Calculated properties

BeSeO4 (beryllium selenate) [#82] by r²SCAN -> Hill shear modulus 29.09 GPa, isotropic Young's modulus in the Voigt–Reuss–Hill (VRH) scheme 67.69 GPa, c11 75.50 GPa, c12 -12.35 GPa, c13 28.99 GPa